First-principles data

Co in P63/mmc, cleavage through a sheet of Te on Co sites in the (0001) plane, 4.78 Te per nm² or 1 per 4 primitive cells of the plane, neutral cell, cut between atomic planes 1.98 Å apart; r2SCAN+rVV10 on rescaled PBEsol geometries (remark: the same calculation in PBEsol missed its lab check); change in the relaxed work of separation per Te atom (its segregation energy from the crystal to the new surface, negative if it embrittles) -3.27 eV; relative change in the relaxed work of separation (from the pure crystal's) -49.0 %